DFT results

AsSb3Se4Te2 in Pm by PET-OMat-S+D3(BJ) (machine-learned potential) -> softest optical mode frequency at q = 0 (negative if unstable) 34.66 1/cm